{"compound": "La5PbSiO12", "space_group": "C2", "method": "PBEsol", "bulk modulus [GPa]": 132}
{"compound": "LiSr2CuO4", "space_group": "P4/mmm, no. 123", "system": "Vac_Cu^0 defect, 32 atoms per supercell", "method": "HSE06", "calculated E_LUMO − E_HOMO [eV]": 0.681, "total magnetic moment per cell [μ_B]": 3, "largest on-site spin moment [μ_B]": 0.615}